We ran LDA on S substituting for O (next to 6 Cd) in Cd4HgO5 in C2/m (1 in 15) (remark: doubtful: it includes the strain energy of another functional's geometry) and found that its substitution energy is 1.74 eV.
When the Ga2GeS (110) surface in I-42d (thickness t = 11.9 Å) is calculated with OFR2, the calculated band gap is 1.01 eV.
We ran HSE06 on a tin atom occupying an indium lattice site in Pd2InSb in P-6m2 (1 out of 8) and found that its density of states within about 0.4 eV of the Fermi level is 0.406 states/eV per atom.
When RbKN6 in I422 is calculated with PBEsol, the mean electron effective mass is 1.17 electron masses.
When a neutral vacant tellurium site (next to 2 Cd and 2 Hg) in Cd3HgTe4 in Pmm2 (relative to the pure elements, supercell of 32 atoms) is calculated with SevenNet-0 (machine-learned potential), the formation energy is 1.53 eV.
When Co4FeNi3 in P-6m2 is calculated with SevenNet-l3i5 (machine-learned potential), the elastic Debye temperature is 433.9 K.
We ran r2SCAN on chalcopyrite CuBSe2 in I-42d and found that its volume is 16.9 Å³ per atom.
When a neutral vacant zirconium site (site 2 of 3) in Zr3Nb2CN4 in Cm (calculated in a cell of 30 atoms) is calculated with r²SCAN+SOC, the density of states within about 0.4 eV of the Fermi level is 0.277 states/eV per atom.
When the (110) surface of Fe4CoPt2Ni in P4mm (3.8 Å film) is calculated with PBEsol+DMFT, the largest lasting moment of a d shell in the paramagnet is 2.919 μB and the largest instantaneous moment of a d shell is 3.034 μB.
We ran PET-OMAD-S (machine-learned potential) on the (010) surface of Sn2GeSi in Pm (10.6 Å film, hydrogen-capped) and found that its surface energy relative to the bulk and H2 molecules is 0.290 J/m².
When an arsenic atom occupying a selenium lattice site in BeZn3Se4 in P-43m (1 out of 16) is calculated with r2SCAN, the lattice constant a is 5.538 Å, the mean distance from the doped site to its 4 nearest neighbours is 2.348 Å and the change in volume per atom is -0.122 %.
When a neutral N interstitial in Ni3N in P6322 (24-atom cell) is calculated with v2-sregTM, the density of states within about 0.4 eV of the Fermi level is 0.584 states/eV per atom.
When an iodine atom occupying a selenium lattice site (site 4 of 4) in Pb5Sn2Se7 in C2/m (1 out of 14) is calculated with r2SCAN (remark: doubtful: two programs disagree under PBEsol), the lattice constant b is 30.45 Å.
When the (100) surface of rubidium calcium chloride (RbCaCl3) in I4/mcm (thickness t = 3.7 Å) is calculated with r2SCAN, the ionization potential is 6.98 eV.
We ran optPBE-vdW on MnNi7 in Fm-3m and found that its density of states within about 0.4 eV of the Fermi level is 1.269 states/eV per atom, its spin polarisation near the Fermi level is -40.15 % and its largest spin moment on one atom is 3.228 μB.
We ran r2SCAN on N substituting for C (site 3 of 5) in WTi2Si2C5 in R3m (1 in 20) and found that its density of states within about 0.4 eV of the Fermi level is 0.278 states/eV per atom.
We ran revTPSS on Mg3ZnGe2Si2O12 in P1 (remark: doubtful: it includes the strain energy of another functional's geometry) and found that its formation energy is -2.37 eV per atom.
When Ir substituting for Mg in karrooite (MgTi2O5) in Cmcm (1 in 6) is calculated with r2SCAN (remark: doubtful), the net spin moment of the cell is 1 μB.
When a sodium atom occupying a lanthanum lattice site in La2Cu2O5 in Pbam (1 out of 8) is calculated with HSE06 (remark: doubtful: it includes the strain energy of another functional's geometry), the substitution energy is 5.02 eV.
We ran r²SCAN+SOC on Ag10Zn2AsP in I4/mmm and found that its formation energy is 0.09 eV per atom.
We ran r2SCAN on a nickel atom occupying a palladium lattice site (site 3 of 4) in Pd20Te7 in R-3 (1 out of 20) and found that its lattice constant a is 11.94 Å, its lattice constant c is 11.25 Å, its mean distance from the doped site to its 10 nearest neighbours is 2.815 Å and its change in volume per atom is -0.826 %.
When Ti3PtSe6 in R-3 is calculated with r²SCAN-L (remark: doubtful: the average over energy may be far from the value at the Fermi level itself, and can even change the other way), the density of states within about 0.4 eV of the Fermi level is 0.555 states/eV per atom.
When the MnCoZn2 (100) surface in I4/mmm (thickness t = 3.6 Å) is calculated with LDA, the density of states within about 0.2 eV of the Fermi level is 0.731 states/eV per atom, the spin polarisation near the Fermi level is -24.17 % and the largest spin moment on one atom is 3.745 μB.
We ran PET-MAD-S 1.6 (machine-learned potential) on a neutral vacant calcium site in CaMg6La in P-6m2 (relative to the pure elements, supercell of 48 atoms) and found that its formation energy is 1.48 eV.
When a phosphorus atom occupying an oxygen lattice site in strontium zinc oxide (SrZnO2) in P3121 (1 out of 18) is calculated with HSE06, the substitution energy is 4.88 eV.
We ran vdW-DF-C09 on Zr4Mn in I4/m (remark: doubtful: it includes the strain energy of another functional's geometry) and found that its formation energy is -0.02 eV per atom.
When the Ta3W3Mo2 (100) surface in Immm (thickness t = 8.0 Å) is calculated with HSE06 (remark: doubtful: it includes the strain energy of another functional's geometry), the surface energy is 3.93 J/m².
We ran WC on PtCu in Pm-3m (remark: doubtful: the average over energy may be far from the value at the Fermi level itself, and can even change the other way) and found that its density of states within about 0.4 eV of the Fermi level is 1.182 states/eV per atom.
We ran HSE06 on the (10-10) surface of Hf3Ir3GaGe2 in P-62m (11.3 Å film) and found that its calculated band gap is 0.00 eV.
We ran HSE06 on the chalcopyrite silver indium selenide (110) surface (thickness t = 4.3 Å) and found that its calculated band gap is 2.82 eV. Experiment gives bulk AgInSe2 (chalcopyrite, I-42d) a band gap of 1.24 eV (direct).
When the (111) surface of manganese diantimonide (MnSb2) in Pa-3 (thickness t = 3.7 Å) is calculated with PBEsol+DMFT, the largest lasting moment of a d shell in the paramagnet is 3.386 μB and the largest instantaneous moment of a d shell is 3.536 μB.
When Mg3ZnIn2 in P4/mmm is calculated with MACE-MPA-0 (machine-learned potential) (remark: without LO-TO splitting), the highest zone-center phonon frequency is 181 cm⁻¹.